DFT results

rSCAN predicts that the (001) surface of LiAlO2 in P41212 (9.4 Å film) (remark: doubtful: it includes the strain energy of another functional's geometry) has a surface energy σ of 1.8 J/m².